DFT results

[HSE] CuSnSb (P3m1, trigonal), (11-20) surface plane, 4.0 Å thin film (remark: doubtful): density of states within about 0.2 eV of the Fermi level = 0.438 states/eV per atom
[GGA-PBEsol] Sc6AsS5 (C2/m, monoclinic), (010) surface plane, 5.5 Å thin film: density of states within about 0.2 eV of the Fermi level = 0.451 states/eV per atom
[GGA-PBEsol] Hf2Ni2Sn (P4_2/mnm, tetragonal), (101) surface plane, 9.7 Å thin film: density of states within about 0.2 eV of the Fermi level = 0.662 states/eV per atom
[r²SCAN] MgZrNi2 (Amm2, orthorhombic), (010) surface plane, 8.4 Å thin film: density of states within about 0.2 eV of the Fermi level = 0.759 states/eV per atom
[HSE12] RhPtCu2 (R3m, rhombohedral): density of states within about 0.2 eV of the Fermi level = 0.542 states/eV per atom, mean Fermi velocity = 5.421 10⁵ m/s
[GGA-PBEsol] Fe3Ge2 (R-3m, rhombohedral), (10-11) surface plane, 4.2 Å thin film: density of states within about 0.2 eV of the Fermi level = 0.803 states/eV per atom, spin polarisation near the Fermi level = -2.01 %, largest spin moment on one atom = 2.279 μB
[HSE] Zr2N (I41/amd), (001) surface, 7.1 Å film: density of states within about 0.2 eV of the Fermi level = 0.339 states/eV per atom
[HSE] Ni2CuAl4 (R-3m, rhombohedral), (11-20) surface plane, 4.1 Å thin film: density of states within about 0.2 eV of the Fermi level = 0.406 states/eV per atom
[HISS] RuRh2 (I4/mmm, tetragonal), (001) surface plane, 17.0 Å thin film: density of states within about 0.2 eV of the Fermi level = 0.742 states/eV per atom
[r²SCAN] LaAg4Al2, slab model of the (100) surface, around 10 Å in thickness, indices relative to the ordered structure's axes, outermost Ag exchanged for Li: density of states within about 0.2 eV of the Fermi level = 0.538 states/eV per atom
[HSE] YCo2Ga2 (I4/mmm), (100) surface, 4.0 Å film: density of states within about 0.2 eV of the Fermi level = 0.503 states/eV per atom, spin polarisation near the Fermi level = -10.60 %, largest spin moment on one atom = 1.740 μB
[v2-sregTM] TiVC (R3m), (11-20) surface, 7.5 Å film: density of states within about 0.2 eV of the Fermi level = 0.935 states/eV per atom